Calculated properties

At the PBEsol level, diffusion of the pair of substitutional Cl and a vacancy on Co sites along the coincidence interface of Si-terminated CoSi2(111) with Si-terminated 3C-SiC(111) (9:13 heterointerface supercell, azimuthal angle 13.9°, misfit strain of 1.5% and 1.5% accommodated in SiC) (remark: the same calculation in r2SCAN missed its lab check; an idealized interface) shows an energy of the defect at the boundary minus that of the same defect in bulk CoSi$_2$ of -2.29 eV.

According to RPBE, diffusion of the interstitial O along the coincidence interface of Si-terminated CoSi2(111) with Ta-terminated WC-type TaN(0001) (7:12 heterointerface supercell, azimuthal angle 10.9°, misfit strain of -2.2% and -2.2% accommodated in TaN) (remark: the same calculation in r2SCAN missed its lab check; an idealized interface) has an energy of the defect at the boundary minus that of the same defect in bulk CoSi$_2$ of -1.48 eV.